Simulation summary

Task: estimate the DFT-PBE result for a (11-20) slab of Cs2PtCl3I3 (R3m, #160) (4.0 Å film).
Answer: mean nearest-neighbor separation 2.723 Å, slab thickness between the outermost nuclei 3.850 Å and shortest interatomic distance 2.396 Å

Task: estimate the DFT-PBEsol result for a (100) slab of In2GaAs3 (I-4m2, #119) (4.2 Å film).
Answer: mean nearest-neighbor separation 2.510 Å, slab thickness between the outermost nuclei 3.080 Å and shortest interatomic distance 2.415 Å

Q: What does DFT (LDA) give for a (11-20) slab of ordered CdSe0.5Te0.5 (P3m1, #156) (8.8 Å film)?
A: The mean nearest-neighbor separation is 2.601 Å, the slab thickness between the outermost nuclei is 7.346 Å and the shortest interatomic distance is 2.534 Å.

Task: estimate the DFT-PBEsol result for the (100) surface of HfO2 (P42/nmc) (3.6 Å film).
Answer: mean nearest-neighbor separation 1.988 Å, slab thickness between the outermost nuclei 1.896 Å and shortest interatomic distance 1.988 Å

Q: What does DFT-PBEsol give for a (101) slab of Zr2Si (I4/mcm, #140) (10.3 Å film)?
A: The mean nearest-neighbor separation is 2.713 Å, the slab thickness between the outermost nuclei is 8.687 Å and the shortest interatomic distance is 2.601 Å.

Task: estimate the DFT-PBEsol result for a (001) film of BaCl2 (about 9 Å thick, with F for the outermost Cl).
Answer: mean nearest-neighbor separation 2.863 Å, height difference Δz between the highest and lowest atoms 6.905 Å and nearest-neighbor distance between a substituted site and the rest of the film 2.677 Å

Task: estimate the DFT-PBEsol result for the (11-20) surface of RhCo (P-6m2) (6.5 Å film).
Answer: mean nearest-neighbor separation 2.445 Å, slab thickness between the outermost nuclei 5.196 Å and shortest interatomic distance 2.363 Å

Q: What does DFT-PBEsol give for a (11-20) slab of BaTiNi2Sb2 (R3m, #160) (4.3 Å film)?
A: The mean nearest-neighbor separation is 2.437 Å, the slab thickness between the outermost nuclei is 2.933 Å and the shortest interatomic distance is 2.203 Å.

Q: What does DFT-PBEsol give for a (100) slab of anti-Ruddlesden-Popper Sr4Sb2O (I4/mmm, #139) (4.9 Å film)?
A: The mean nearest-neighbor separation is 2.777 Å, the slab thickness between the outermost nuclei is 3.122 Å and the shortest interatomic distance is 2.467 Å.

Task: estimate the DFT-PBE result for a (100) slab of ε-AuSn2 (10.6 Å film).
Answer: mean nearest-neighbor separation 2.823 Å, slab thickness between the outermost nuclei 9.040 Å and shortest interatomic distance 2.792 Å

Task: estimate the DFT-PBEsol result for the (100) surface of Mn2AlB2 MAB phase (Cmmm) (5.7 Å film).
Answer: mean nearest-neighbor separation 1.991 Å, slab thickness between the outermost nuclei 4.474 Å and shortest interatomic distance 1.731 Å

Q: What does DFT (LDA) give for a (11-20) slab of ordered Ta0.5Nb0.5C (R-3m, #166) (9.4 Å film)?
A: The mean nearest-neighbor separation is 2.142 Å, the slab thickness between the outermost nuclei is 7.824 Å and the shortest interatomic distance is 2.061 Å.

Task: estimate the DFT-PBE result for a (010) slab of NiCuAl2 (Cm, #8) (5.8 Å film).
Answer: mean nearest-neighbor separation 2.431 Å, slab thickness between the outermost nuclei 4.388 Å and shortest interatomic distance 2.378 Å

Task: estimate the DFT-PBE result for the (100) surface of Ti4O5 (I4/m) (13.3 Å film).
Answer: mean nearest-neighbor separation 2.013 Å, slab thickness between the outermost nuclei 12.51 Å and shortest interatomic distance 1.913 Å

Task: estimate the DFT-PBE result for a (100) slab of HgCd2SeTe2 (I-4m2, #119) (6.9 Å film).
Answer: mean nearest-neighbor separation 2.744 Å, slab thickness between the outermost nuclei 5.087 Å and shortest interatomic distance 2.647 Å

Task: estimate the DFT-PBEsol result for the (10-11) surface of GeSb2Te4 (R-3m) (11.0 Å film).
Answer: mean nearest-neighbor separation 2.830 Å, slab thickness between the outermost nuclei 10.75 Å and shortest interatomic distance 2.709 Å

Task: estimate the DFT-PBEsol result for the (100) surface of SnGe (C2/m) (5.4 Å film).
Answer: mean nearest-neighbor separation 2.769 Å, slab thickness between the outermost nuclei 2.799 Å and shortest interatomic distance 2.628 Å

Q: What does DFT-PBE give for a (100) film of YScN2 (about 8 Å thick ({110} on the underlying cubic axes), with In for the outermost Y)?
A: The mean nearest-neighbor separation is 2.182 Å, the height difference Δz between the highest and lowest atoms is 6.595 Å and the nearest-neighbor distance between a substituted site and the rest of the film is 2.170 Å.

Task: estimate the DFT-PBEsol result for a (11-20) slab of ordered In0.5Ga0.5Sb (P3m1, #156) (4.5 Å film).
Answer: mean nearest-neighbor separation 2.649 Å, slab thickness between the outermost nuclei 3.028 Å and shortest interatomic distance 2.605 Å

Q: What does DFT-PBE give for a (10-11) slab of RuIr (R-3m, #166) (7.0 Å film)?
A: The mean nearest-neighbor separation is 2.615 Å, the slab thickness between the outermost nuclei is 6.117 Å and the shortest interatomic distance is 2.602 Å.

Q: What does DFT-PBEsol give for a (010) slab of ordered In0.25Ga0.75N (Cm, #8) (8.2 Å film)?
A: The mean nearest-neighbor separation is 1.927 Å, the slab thickness between the outermost nuclei is 6.873 Å and the shortest interatomic distance is 1.841 Å.

Q: What does DFT (LDA) give for a (010) slab of Cd2ZnSeTe2 (Imm2, #44) (4.3 Å film)?
A: The mean nearest-neighbor separation is 2.559 Å, the slab thickness between the outermost nuclei is 3.098 Å and the shortest interatomic distance is 2.454 Å.

Task: estimate the DFT (r2SCAN) result for a (11-20) slab of ordered Hg0.5Zn0.5Te (R3m, #160) (11.1 Å film).
Answer: mean nearest-neighbor separation 2.668 Å, slab thickness between the outermost nuclei 9.674 Å and shortest interatomic distance 2.596 Å

Q: What does DFT-PBEsol give for the (11-20) surface of AgBiS2 (R-3m) (8.0 Å film)?
A: The mean nearest-neighbor separation is 2.469 Å, the slab thickness between the outermost nuclei is 6.566 Å and the shortest interatomic distance is 2.327 Å.